Simulation summary

r2SCAN molecular dynamics run on bare TiN(100) modified by 3:1 Cl-for-N replacement (2.8/nm²), recoil ejection of N from the surface, N atom 2.65 Å below the topmost atom, with 4 N-Ti bonds to the surface, recoil along the outward surface normal, 0.71 nm² cell, 0 K (remark: not checked against measurements) finished: estimated kinetic energy remaining in the outward motion of N once free of the surface, given a recoil of 11.79 eV = 0.98 eV